Calculations on the recoil ejection of AlCl from the surface of initially clean Al(111) surface with Cl at a coverage of 4.8 × 10¹⁴ cm⁻² (kick along the outward normal to the group fragment of 1 Al and 1 Cl as a whole, which has 3 Al-Cl bonds to the surface and whose Al lies 2.08 Å below the highest atom, 0.83 nm² cell at 0 K) with RPBE on r2SCAN geometries (remark: the same calculation in r2SCAN missed its lab check on differences between elements' cohesive energies) yield a frozen-atom removal energy (to take neutral fragment of 1 Al and 1 Cl far away with every atom frozen) of 4.72 eV.
Calculations on the recoil ejection of H from the surface of initially bare Si(100), with buckled dimers (p(2×2)), then modified (added HCl: 6.8 per nm²) (kick along the outward normal to the H atom, which has 1 H-Si bond to the surface and lies 1.87 Å below the highest atom, 1.18 nm² cell at 0 K) with RPBE on r2SCAN geometries (remark: the same calculation in r2SCAN missed its lab check on differences between elements' cohesive energies) yield an E_removal (neutral H to infinite separation, unrelaxed) of 3.26 eV.
Calculations on the recoil ejection of Cl from the surface of hydroxylated monoclinic HfO2(001), with 7.6 bridging OH per nm², then modified (added HCl: 5.7 per nm²) (kick along the outward normal to the Cl atom, which has no covalent bonds to the surface and is outermost, 1.06 nm² cell at 0 K) with RPBE on r2SCAN geometries (remark: not checked against measurements; it's an ion on the surface but leaves neutral, so this includes moving an electron) yield an E_removal (neutral Cl to infinite separation, unrelaxed) of 5.10 eV.